scalar-relativistic r2SCAN predicts that an isolated neutral He–Li atom pair (lowest potential curve found, separated-atom asymptote set to zero) (remark: not checked against measurements) has an interaction energy (0.25 Å apart) of 137.5 eV, an interaction energy (0.3 Å apart) of 101.5 eV, an interaction energy (0.35 Å apart) of 77.27 eV, an interaction energy (0.4 Å apart) of 59.83 eV, an interaction energy (0.45 Å apart) of 46.73 eV and an interaction energy (0.5 Å apart) of 36.65 eV.
scalar-relativistic ωB97M-V gives an isolated neutral Zn–Kr atom pair (lowest potential curve found, separated-atom asymptote set to zero) (remark: not checked against measurements) an interaction energy (2 Å apart) of 3.274 eV, an interaction energy (2.2 Å apart) of 1.870 eV, an interaction energy (2.4 Å apart) of 1.086 eV, an interaction energy (2.6 Å apart) of 0.626 eV, an interaction energy (2.8 Å apart) of 0.350 eV and an interaction energy (3 Å apart) of 0.186 eV.
scalar-relativistic Hartree-Fock gives an isolated pair of neutral Cd and Ta atoms (lowest electronic state found, relative to the separate atoms) (remark: not checked against measurements) an interaction energy (0.9 Å apart) of 417.8 eV and an interaction energy (1 Å apart) of 259.8 eV.
scalar-relativistic PBE0 predicts that an isolated pair of neutral C and Ne atoms (lowest electronic state found, relative to the separate atoms) (remark: not checked against measurements) has an interaction energy (0.3 Å apart) of 668.7 eV, an interaction energy (0.35 Å apart) of 476.4 eV, an interaction energy (0.4 Å apart) of 341.1 eV, an interaction energy (0.45 Å apart) of 245.4 eV, an interaction energy (0.5 Å apart) of 177.8 eV and an interaction energy (0.6 Å apart) of 95.98 eV.
scalar-relativistic Hartree-Fock gives an isolated neutral Ti–Re atom pair (lowest potential curve found, separated-atom asymptote set to zero) (remark: not checked against measurements) an interaction energy (0.7 Å apart) of 661.5 eV, an interaction energy (0.8 Å apart) of 379.7 eV and an interaction energy (0.9 Å apart) of 222.6 eV.
scalar-relativistic Hartree-Fock predicts that an isolated neutral Ni–In atom pair (lowest potential curve found, separated-atom asymptote set to zero) (remark: not checked against measurements) has an interaction energy (0.7 Å apart) of 631.5 eV, an interaction energy (0.8 Å apart) of 386.3 eV, an interaction energy (0.9 Å apart) of 245.4 eV, an interaction energy (1 Å apart) of 158.0 eV, an interaction energy (1.1 Å apart) of 102.8 eV and an interaction energy (1.2 Å apart) of 66.74 eV.
scalar-relativistic r2SCAN gives an isolated neutral H–Rb atom pair (lowest potential curve found, separated-atom asymptote set to zero) (remark: not checked against measurements) an interaction energy (0.6 Å apart) of 62.97 eV, an interaction energy (0.7 Å apart) of 39.49 eV, an interaction energy (0.8 Å apart) of 25.48 eV, an interaction energy (0.9 Å apart) of 17.09 eV, an interaction energy (1 Å apart) of 11.92 eV and an interaction energy (1.1 Å apart) of 8.239 eV.
scalar-relativistic r2SCAN predicts that an isolated neutral Zr–Re atom pair (lowest potential curve found, separated-atom asymptote set to zero) (remark: not checked against measurements; r2SCAN's free Zr atom has a configuration that isn't the lowest in CCSD(T); lacks spin-orbit coupling, which matters here) has an interaction energy (1.8 Å apart) of -1.529 eV and an interaction energy (2 Å apart) of -3.683 eV.
scalar-relativistic Hartree-Fock gives an isolated pair of neutral Li and F atoms (lowest electronic state found, relative to the separate atoms) (remark: not checked against measurements) an interaction energy (1.2 Å apart) of -1.828 eV.
scalar-relativistic Hartree-Fock gives an isolated pair of neutral Ca and Tc atoms (lowest electronic state found, relative to the separate atoms) (remark: not checked against measurements) an interaction energy (1.2 Å apart) of 53.20 eV, an interaction energy (1.3 Å apart) of 35.74 eV, an interaction energy (1.4 Å apart) of 24.32 eV, an interaction energy (1.5 Å apart) of 16.94 eV, an interaction energy (1.6 Å apart) of 11.95 eV and an interaction energy (1.8 Å apart) of 6.527 eV.
scalar-relativistic MP2 gives an isolated neutral K–Sn atom pair (lowest potential curve found, separated-atom asymptote set to zero) (remark: not checked against measurements) an interaction energy (2.2 Å apart) of 2.006 eV, an interaction energy (2.4 Å apart) of 0.363 eV, an interaction energy (2.6 Å apart) of -0.591 eV and an interaction energy (2.8 Å apart) of -1.103 eV.
scalar-relativistic ωB97M-V predicts that an isolated pair of neutral Ne and Mn atoms (lowest electronic state found, relative to the separate atoms) (remark: not checked against measurements) has an interaction energy (0.125 Å apart) of 12098.8 eV, an interaction energy (0.15 Å apart) of 8755.2 eV, an interaction energy (0.2 Å apart) of 4982.7 eV, an interaction energy (0.25 Å apart) of 3107.6 eV, an interaction energy (0.3 Å apart) of 2089.0 eV and an interaction energy (0.35 Å apart) of 1470.7 eV.
scalar-relativistic Hartree-Fock gives an isolated pair of neutral Be and Si atoms (lowest electronic state found, relative to the separate atoms) (remark: not checked against measurements) an interaction energy (2 Å apart) of -0.699 eV.
scalar-relativistic MP2 gives an isolated neutral O–Ta atom pair (lowest potential curve found, separated-atom asymptote set to zero) (remark: not checked against measurements; lacks spin-orbit coupling, which matters here) an interaction energy (0.8 Å apart) of 140.9 eV, an interaction energy (0.9 Å apart) of 77.82 eV, an interaction energy (1 Å apart) of 42.10 eV, an interaction energy (1.1 Å apart) of 20.99 eV, an interaction energy (1.2 Å apart) of 7.781 eV and an interaction energy (1.3 Å apart) of -0.272 eV.
scalar-relativistic Hartree-Fock gives an isolated neutral Cs–Hf atom pair (lowest potential curve found, separated-atom asymptote set to zero) (remark: not checked against measurements; lacks spin-orbit coupling, which matters here) an interaction energy (2 Å apart) of 9.911 eV, an interaction energy (2.2 Å apart) of 5.324 eV, an interaction energy (2.4 Å apart) of 2.942 eV, an interaction energy (2.6 Å apart) of 1.683 eV, an interaction energy (2.8 Å apart) of 0.975 eV and an interaction energy (3 Å apart) of 0.556 eV.
scalar-relativistic ωB97M-V predicts that an isolated neutral Br–Sb atom pair (lowest potential curve found, separated-atom asymptote set to zero) (remark: not checked against measurements) has an interaction energy (0.7 Å apart) of 892.4 eV, an interaction energy (0.8 Å apart) of 544.1 eV, an interaction energy (0.9 Å apart) of 335.0 eV, an interaction energy (1 Å apart) of 212.5 eV, an interaction energy (1.1 Å apart) of 139.1 eV and an interaction energy (1.2 Å apart) of 92.86 eV.